* the gas-phase protolysis Sn(CH3O)2(CH3)2 + CH3OH → Sn(CH3O)3(CH3) + CH4: ωB97X-D3(BJ) Sn-O distance (new bond, first product) 1.95 Å, Mayer bond order (MBO) of the newly formed Sn–O bond in the first product 0.88, Sn Hirshfeld charge (first product) 0.74 e, H-C distance (new bond, second product) 1.10 Å, Mayer bond index for the H-C bond formed in the second product 1.00
* the intermediate in the aqueous cleavage of the Sn-O bond of Sn(OH)2F-OSn(OH)3 (a cluster model of SnO2) by H3PO4, 3 further explicit waters, etchant at 1 mol/L, a path on which the metal first binds the new group; at this point: with the bond whole and a new group other than water on the metal: B3LYP-D4/C-PCM distance between the central Sn and the leaving O 2.122 Å